bare Ir(111), surface Ir atom (bonded to 9 Ir, and to F of the adsorbate; level with the adsorbate-free surface's top heavy atom; one of 2 alike) beside reacted F2 (split into 2 × F (on Ir)), coverage 0.98 per nm² by PBEsol ΔSCF on r2SCAN+rVV10 geometries (remark: its lab check passed, but had no case like this; other products may be lower) => core-level Ir 4f7/2 binding energy (from the Fermi level, calibrated to one measured line) 60.95 eV, core-level Ir 4f7/2 binding-energy shift (relative to the substrate's own line) 0.14 eV